1. rock-salt ZnO (Fm-3m), +1.5% biaxial strain in the (110) plane: AM05 strain energy 3.895 meV per atom, half-trace of the in-plane stress tensor (compression negative) 4.318 GPa
2. monoclinic Ca₆Se₃O₂ (C2/m), +1% (001) biaxial strain: vdW-DF2 strain energy 1.089 meV per atom, half-trace of the in-plane stress tensor (compression negative) 0.465 GPa
3. orthorhombic Ta-Pt-Pd compound Ta₂PtPd (Cmmm), +1.5% (001) biaxial strain: HSE06 hybrid DFT (remark: doubtful) strain energy 11.50 meV per atom
4. rhombohedral WS₂, +2.4% [1-100] uniaxial strain: DFT-LDA strain energy 7.153 meV per atom, stress along the uniaxial loading direction (positive for tension) 5.558 GPa
5. NbFeSb half-Heusler, (001) plane strained biaxially by -3%, remaining dimensions unchanged: PET-MAD-S 1.6 (machine-learned potential) strain energy 42.26 meV per atom, half-trace of the in-plane stress tensor (compression negative) -13.97 GPa
6. rhombohedral Sn₂Ge₂STe₃ (R3m), +1.5% (0001) biaxial strain: DFT-LDA strain energy 3.342 meV per atom, half-trace of the in-plane stress tensor (compression negative) 1.330 GPa
7. monoclinic In₂Ge₂O₇, +1.5% (001) biaxial strain: r2SCAN meta-GGA strain energy 3.456 meV per atom, half-trace of the in-plane stress tensor (compression negative) 2.815 GPa
8. ferroelectric LiNbO₃ (R3c), +1% (11-20) biaxial strain: r2SCAN meta-GGA strain energy 1.620 meV per atom, half-trace of the in-plane stress tensor (compression negative) 2.421 GPa
9. tetragonal InGa₂P₂As (I-4m2), +1.2% (001) biaxial strain: r2SCAN meta-GGA strain energy 2.283 meV per atom, half-trace of the in-plane stress tensor (compression negative) 1.377 GPa
10. InAlP2 (P3m1), -1.5% uniaxial strain along [0001]: DFT-LDA strain energy 2.266 meV per atom, stress along the uniaxial loading direction (positive for tension) -2.137 GPa
11. tetragonal Al₃P₂As (I-4m2), +1.5% (001) biaxial strain: GGA-PBEsol strain energy 3.401 meV per atom, half-trace of the in-plane stress tensor (compression negative) 1.706 GPa
12. trigonal CdZn₅S₄Se₂ (P3m1), shear strain of +1.12% between the [11-20] and [1-100] directions: Stillinger-Weber (force field) strain energy 0.275 meV per atom, shearing stress 0.370 GPa
13. Mo2W2Se7S (Cm), -1.5% uniaxial strain along [001]: vdW-DF2 strain energy 2.284 meV per atom, stress along the uniaxial loading direction (positive for tension) -2.072 GPa
14. rhombohedral As₂SSe₂ (R-3m), -1.5% (0001) biaxial strain: r2SCAN+D3(BJ) strain energy 4.594 meV per atom, half-trace of the in-plane stress tensor (compression negative) -2.277 GPa
15. triclinic CsSnGaF₆ (cesium tin gallium fluoride) (P1), -3.6% [001] uniaxial strain: HSE06 hybrid DFT strain energy 1.190 meV per atom, stress along the uniaxial loading direction (positive for tension) -0.539 GPa
16. orthorhombic K₃Na₆As₂P (Immm), -1.5% (010) biaxial strain: PET-OMat-S (machine-learned potential) strain energy 1.338 meV per atom, half-trace of the in-plane stress tensor (compression negative) -0.570 GPa
17. trigonal Cd₄Hg₂STe₅ (P3m1), -1% (0001) biaxial strain: TM strain energy 1.548 meV per atom, half-trace of the in-plane stress tensor (compression negative) -0.672 GPa
18. orthorhombic Cd₂HgZnSe₃S (Pmm2), +1.2% (001) biaxial strain: PET-MAD-S 1.6 (machine-learned potential) strain energy 1.133 meV per atom, half-trace of the in-plane stress tensor (compression negative) 0.567 GPa
19. tetragonal GeSi₇ (P-4m2), -3% [001] uniaxial strain: GGA-PBEsol strain energy 6.563 meV per atom, stress along the uniaxial loading direction (positive for tension) -3.272 GPa
20. orthorhombic Y₄AsBiSb₂ (Cmmm), -3.6% (001) biaxial strain: MACE-MPA-0 (machine-learned potential) strain energy 29.25 meV per atom, half-trace of the in-plane stress tensor (compression negative) -4.752 GPa
21. cubic La-Cu-In compound LaCu₄In (F-43m), -1% (001) biaxial strain: PET-OMat-S (machine-learned potential) strain energy 1.145 meV per atom, half-trace of the in-plane stress tensor (compression negative) -1.083 GPa
22. tetragonal BSi₂As (I-42d), (001) plane strained biaxially by +1.5%, remaining dimensions unchanged: GGA-PBEsol strain energy 5.816 meV per atom, half-trace of the in-plane stress tensor (compression negative) 3.760 GPa
23. monoclinic Pt-Ag-Au compound Pt₂AgAu (P2/m), +2% (001) biaxial strain: SOGGA (remark: doubtful) strain energy 13.49 meV per atom
24. trigonal GaAl₂N₃ (gallium aluminum nitride) (P3m1), -2% [0001] uniaxial strain: MACE-MPA-0 (machine-learned potential) strain energy 5.248 meV per atom, stress along the uniaxial loading direction (positive for tension) -7.702 GPa
25. rhombohedral MgHgZn₂S₄ (magnesium mercury zinc sulfide) (R3m), +2.4% (0001) biaxial strain: r2SCAN+D4 strain energy 8.938 meV per atom, half-trace of the in-plane stress tensor (compression negative) 2.700 GPa
26. triclinic Cd₄Hg₂S₄TeSe (P1), (001) plane strained biaxially by +4.5%, remaining dimensions unchanged: GGA-PBEsol strain energy 37.72 meV per atom, half-trace of the in-plane stress tensor (compression negative) 4.519 GPa
27. stannite Cu₂ZnSnS₄, +0.75% [100] uniaxial strain: r2SCAN+D3(BJ)-ATM strain energy 0.180 meV per atom, stress along the uniaxial loading direction (positive for tension) 0.394 GPa
28. tetragonal ZrTiPt₂Si₂ (zirconium titanium platinum silicide) (P-4m2), -1.6% (100) biaxial strain: GGA-PBEsol strain energy 8.722 meV per atom, half-trace of the in-plane stress tensor (compression negative) -5.077 GPa
29. hexagonal AgAuAl₂O₄ (silver gold aluminum oxide) (P-6m2), +3% [0001] uniaxial strain: r2SCAN+D3(BJ) strain energy 13.70 meV per atom, stress along the uniaxial loading direction (positive for tension) 13.47 GPa
30. Fr2WOCl5 (I4mm), +2% biaxial strain in the (001) plane: PET-MAD-S 1.6 (machine-learned potential) strain energy 0.830 meV per atom, half-trace of the in-plane stress tensor (compression negative) 0.253 GPa
31. rhombohedral KAlSbH (R3m), -2% (0001) biaxial strain: GGA-PBEsol strain energy 5.743 meV per atom, half-trace of the in-plane stress tensor (compression negative) -1.806 GPa
32. rhombohedral Ga₄C₃ (gallium carbide) (R-3m), -1.6% (0001) biaxial strain: r2SCAN meta-GGA strain energy 8.653 meV per atom, half-trace of the in-plane stress tensor (compression negative) -7.255 GPa